Calculated properties

[HSE06] Y₂NbVO₈ (#82) (remark: doubtful: the cell and its end members may not have kept one structure): alloy formation enthalpy from the I41/a parent compounds YNbO₄ and YVO₄ = 6.080 meV atom⁻¹